Calculated properties

With HSE06, we obtain for gold replacing hafnium in monoclinic hafnia (P2₁/c, #14) (overall spin moment 1 μB when the defect charge is -4, 0 μB when it is -5) (remark: it has rearranged away from the named sites; one charge is never the lowest (negative U); an unsure charge correction; the host also self-traps holes; such barriers missed their lab check, and real ones can be far lower) a Marcus-theory energy barrier to hole capture, initial charge -5 of 1.62 eV.
Calculations on V adatom on free-standing 1H-WSe₂ monolayer with a W monovacancy (adsorbed from above) with r2SCAN+rVV10 yield a q_Bader(V) of 1.16 e, a Hirshfeld-partitioned spin magnetization on V of 2.56 μB, a total magnetisation of 1 μB and a shortest vanadium–selenium distance of 2.35 Å.
With r²SCAN, we obtain for a Zn atom (bonded to 3 O; to 4 O without the defect; 2.37 Å from the defect) at an O vacancy holding one H (charge +1; as H on metal; the missing O was bonded to 1 In, 1 Ga and 2 Zn; nearest metals Ga at 1.9 Å, Zn at 2.0 Å, Zn at 2.4 Å, In at 2.8 Å and Zn at 3.6 Å) in amorphous In-Ga-Zn oxide (In:Ga:Zn = 1:3:6) (remark: such values missed their lab check; a learned potential made the glass) a C_Q(⁶⁷Zn) of 53.2 MHz and an EFG asymmetry parameter η of 0.25.
Calculations on a neutral Be atom interacting with a neutral Sc atom in vacuum (lowest potential curve found, separated-atom asymptote set to zero) with scalar-relativistic CCSD(T) (remark: not checked against measurements) yield an interatomic potential at 1.5 Å of 4.772 eV, an interatomic potential at 1.6 Å of 3.773 eV and an interatomic potential at 2 Å of 1.033 eV.
Calculations on polar orthorhombic Hf₀.₅Zr₀.₅O₂ (space group 29) with cation-site Sr at 3.12% and compensating O vacancies on 1.56% of the O sublattice ((111) film with εxx = εyy = -2% in the film plane, one quasirandom Zr₁₆Hf₁₅SrO₆₃ supercell, monodomain, index 1 for the long axis, index 3 for the polarization direction relative to fluorite) with LDA (remark: not checked against measurements) yield an elastic tensor component C44 of 90 GPa, an elastic tensor component C55 of 96 GPa and an elastic tensor component C66 of 128 GPa.
With ωB97X-D3(BJ), we obtain for the transition state of the gas-phase oxidative addition Ru(PhEt) + H2 → RuH2(PhEt) (triplet path, step 2 of 2; PhEt: ethylbenzene) an abs(ν_imag) of 633 cm⁻¹, a sum of Hirshfeld charges on the atoms of the first reactant of 0.17 e and a spin density summed over the first reactant's atoms of 1.90.
With r²SCAN, we obtain for a vanadium interstitial in vanadium disilicide (P6₂22, #180) (remark: not checked against measurements) a migration volume along c of 0.7 Å3, an attempt frequency ν* along the c axis (Vineyard) of 29 THz and a magnitude of the imaginary frequency at the saddle point along c of 3.0 THz.
With ωB97X-D3(BJ), we obtain for the TS of the ligand exchange RuF₅(g) + Si₂H₆(g) → RuHF₄(g) + SiH₃SiH₂F(g) (quartet path) a forming Si–F bond length of 2.02 Å and a Si–F Mayer bond order (forming bond) of 0.40.
Calculations on HfO₂ (Pca2₁) doped with Sn at 12.5% of the cation sublattice (stress-free, Hf₂₈Sn₄O₆₄ SQS supercell, one configuration) with GGA-PBEsol yield an εr^S (static, mean) of 22.3, a static dielectric constant along the long a axis at fixed strain of 19.3, a clamped static relative permittivity along b of 24.2 and a static dielectric tensor component ε33 at fixed strain, with 3 along the polar axis c of 23.4.
Calculations on the splitting of a free SeO₂F₂ molecule into neutral SeO₂F and F fragments with ωB97M-V//ωB97X-D3(BJ) (remark: not checked against measurements) yield a bond dissociation energy (BDE) at 0 K of 3.35 eV.
With r2SCAN + Kubo-Greenwood on PBEsol geometries, we obtain for randomly placed interstitial B atoms in Al (Fm-3m) (12.0 per 100 lattice sites, atoms at rest, averaged over directions) (remark: not checked against measurements) a ρ_res of 29.5 μΩ-cm and a ρ_res/c (c = defect concentration) of 2.5 μΩ cm per % of sites.
With optB88-vdW//rev-vdW-DF2, we obtain for HCOOH* → COOH* + H* on Mo(321) (remark: not checked against measurements) a reaction energy at infinite separation of the adsorbed species of -0.58 eV.